Computed values

compound  space group  system  functional  remark  result
monoclinic hafnia  -  N_O, charge 0, spin 1/2, on the O site with 3 Hf at a mean 2.08 Å, about C1 symmetry, nucleus: O with 3 Hf at 2.04 to 2.14 Å, 2.8 Å from the atom with the most spin  PBEsol on HSE06 geometries  this charge is never the stable one  Fermi contact hyperfine coupling a_iso of ¹⁷O -6.88 MHz; ¹⁷O dipolar hyperfine coupling T (A∥ = a_iso + 2T) -6.89 MHz; e²qQ/h for ¹⁷O -0.69 MHz; site spin magnetisation (Voronoi-cell integration) 0.044 electrons
indium diffusion along the Σ5 (310)[001] symmetric tilt grain boundary in fcc copper  -  -  GGA-PBEsol  the same calculation in r2SCAN missed its lab check  Em of the substitutional In–Cu vacancy pair along [001] 1.53 eV; Em of the substitutional In–Cu vacancy pair along [1-30] 1.55 eV; diffusion barrier of the In interstitial or interstitialcy along [001] 1.36 eV; diffusion barrier of the In interstitial or interstitialcy along [1-30] 1.46 eV
4H-SiC  P63mc  O on C's site next to a vacancy of C, 4H polytype, charge +1, spin 1/2, on the hexagonal site of C and the quasi-cubic site of C, about Cs symmetry, nucleus: O with 3 Si at 1.84 to 1.85 Å, part of the defect, 3.71 Å from the atom with the most spin  r²SCAN on HSE06 geometries  in a test radical the isotropic part was over 25% off the all-electron value  Fermi contact hyperfine coupling a_iso of ¹⁷O 4.40 MHz; ¹⁷O dipolar hyperfine coupling T (A∥ = a_iso + 2T) 0.32 MHz
ZnTe (zinc telluride)  F-43m, No. 216  slip by 1/2[1-10] on the (111) plane, shuffle plane, 3% compression along the slip-plane normal, work done against that constant stress included  HSE06 on r²SCAN geometries  not checked against measurements  γus (normal relaxation only) 758 mJ/m²
first transition state in the aqueous cleavage of the Si-C bond of SiF3-CH2CH2SiH3 (a cluster model of SiC or SiCO) by water  -  3 further explicit waters, in pure water, associative path; at this point: Si-O forms and 2 H transfers  ωB97M-V/SMD//B3LYP-D4  -  Si–C(leaving group) Wiberg bond index 0.74; partial charge on the central Si from IAO population analysis 1.92 e; IAO charge on the leaving C -0.73 e; forming-bond Si–O Wiberg index 0.51
substitutional N at the O site in low-density amorphous InGaZnO₄ (ρ = 5.24 g/cm³)  -  O site originally coordinated by two Zn at 2.02 and 2.04 Å and two In at 2.22 and 2.23 Å  HSE06 hybrid DFT  a learned potential made the glass; not checked against measurements, and a related check on crystals missed; one site in one model  energy of reaction of ½N₂ with the oxygen vacancy of charge 0 to give a filled site of charge -1 (Fermi level at the bottom of the conduction band, negative if energetically favourable) -0.29 eV; energy of reaction of ½N₂ with the oxygen vacancy of charge +2 to give a filled site of charge -1 (Fermi level at the bottom of the conduction band, negative if energetically favourable) -0.48 eV
α-quartz silica  -  Pd_Si, total magnetic moment 1 μB for q = -1 and 0 μB for q = -2, metastable configuration at q = -2  HSE06 hybrid DFT  a lower electronic state was found; other motions may carry the capture; one vibration describes it poorly; a lower state was found; such barriers missed their lab check, and real ones can be far lower  Marcus-theory energy barrier to electron capture, initial charge -1 0.36 eV
α-aluminium fluoride  R-3c, No. 167  Niᵢ  r2SCAN meta-GGA  -  QTAIM charge of the Ni atom with the defect in the +2 charge state 1.49 e; QTAIM charge of the Ni atom with the defect in the +1 charge state 0.84 e; QTAIM charge of the Ni atom with the defect in the 0 charge state 0.17 e; QTAIM charge of the Ni atom with the defect in the -1 charge state -0.59 e; QTAIM charge of the Ni atom with the defect in the -2 charge state -1.14 e
reactant complex of the gas-phase ligand exchange Ir(acac)(CO)2 + Al(CH3)3 → Ir(CH3)(CO)2 + Al(acac)(CH3)2  -  singlet; acac: acetylacetonate  PBE0-D3(BJ)//ωB97X-D3(BJ)  not checked against measurements  enthalpy minus the summed enthalpies of the isolated reactants, all at 298 K -46.5 kJ/mol
amorphous Al₂O₃ with 7.2 OH/nm²  -  reaction O-[C6H15Si]* + MoO2Cl2 → O-MoOCl2(O[C6H15Si])* at a full inhibitor layer of butyl(dimethylamino)dimethylsilane (bound by SiMe2(nBu)(NMe2) + H* → SiC6H15* + C2H7N; 2.7 per nm²), slab cell with a surface area of 1.11 nm²  r²SCAN+rVV10  not checked against measurements; one patch of a glass that a learned potential made; the slab has a lower form  ΔEr for forming the adsorbed products from the non-interacting reactants -0.72 eV
an isolated pair of neutral N and Sc atoms  -  lowest electronic state found  scalar-relativistic r²SCAN  -  HOMO energy at 0.35 Å -4.31 eV; HOMO energy at 0.4 Å -2.74 eV; HOMO energy at 0.45 Å -1.56 eV; HOMO energy at 0.6 Å -2.62 eV; HOMO energy at 0.7 Å -2.52 eV; HOMO energy at 0.8 Å -2.51 eV
Li₂MgTl  Fm-3m, No. 225  r2SCAN-relaxed structure  LAK + Boltzmann transport with a constant mean free path  not checked against measurements  transverse orbital magnetoresistance ratio averaged over three axes for field times mean free path of 100 T nm 0.67 %; transverse orbital magnetoresistance ratio averaged over three axes for field times mean free path of 1000 T nm 28 %; three-axis-averaged longitudinal orbital magnetoresistance at Bλ = 100 T·nm 0.41 %; three-axis-averaged longitudinal orbital magnetoresistance at Bλ = 1000 T·nm 15 %